* Bi$_2$RuAlO$_6$ (P4/mmm, no. 123): GGA-PBE density of states N(E) averaged over approximately E$_F$ ± 0.2 eV 0.362 states/eV per atom